Simulation summary

compound; symmetry; case; functional; remark; result; experimental value
SnSi3GeO9; C2; -; HISS; -; calculated bandgap energy 5.07 eV; -
Nb2VAu2; Fmmm; -; DFT (r2SCAN); -; DOS near EF (about ±0.4 eV) 0.690 states/eV per atom; -
CdSbP; C2, no. 5; +0.5% uniaxial strain along [100]; B3LYP; without LO-TO splitting; highest Γ-point phonon frequency 408 cm⁻¹; -
TiGeO₄; I4̄m2, no. 119; +1% biaxial strain in the (001) plane; DFT-PBEsol; without LO-TO splitting; highest Γ-point phonon frequency 717 cm⁻¹; -
MgZnHfTiN₄; P2/m, no. 10; -; PET-OMat-S (machine-learned potential); -; bulk modulus B0 195 GPa; -
GaAl₂AsN₂; P3m1, no. 156; -; DFT-PBEsol; -; DOS near EF (about ±0.4 eV) 0.137 states/eV per atom; -
HgMoO4; C2/c; -; hybrid DFT (HSE06); -; calculated bandgap energy 3.57 eV; -
NbS2; R-3m; -0.5% biaxial strain in the (0001) plane; r²SCAN+D3(BJ); -; "a 3.353 Å; lattice parameter c 18.14 Å; density 4.429 g/cm^3; mean distance to the closest neighbouring atom 2.470 Å; smallest first-neighbour distance of niobium 2.470 Å; maximum distance from Nb to its first-shell neighbors 2.470 Å"; unstrained NbS2 (rhombohedral, R3m): density 4.4 g/cm³ (298 K)
RbScSe2; R-3m; -; DFT-PBEsol; -; bulk modulus B0 43 GPa; -
InAl₂PBi₂; P3m1, no. 156; -; PET-MAD-S 1.6 (machine-learned potential); without LO-TO splitting; highest Γ-point phonon frequency 339 cm⁻¹; -
LaIrPt; Imma, no. 74; -; MS-PBEl; -; V/N 19.0 Å^3/atom; -
KNaNb2O6; Pm; -; DFT-PBEsol; without LO-TO splitting; highest Γ-point phonon frequency 848 cm⁻¹; -
Au₂B; P6₃/mmc, no. 194; -; DFT (LDA); -; V/N 13.7 Å^3/atom; -
YTlSnI₆; P312, no. 149; -; DFT-PBEsol; -; "harmonic mean of the directional hole effective masses 2.144 mₑ; modulus of rigidity (Hill average) 4.49 GPa; E_Hill 12.19 GPa; elastic stiffness constant C11 24.73 GPa; elastic stiffness constant C12 15.76 GPa"; -
BeSiSb₂; I4̄2d, no. 122; -; PET-OMAD-S (machine-learned potential); -; enthalpy of formation 0.08 eV/atom; -
K2BaS2; I4/mmm; -; DFT-PBEsol; -; harmonic mean of the directional hole effective masses 6.817 mₑ; -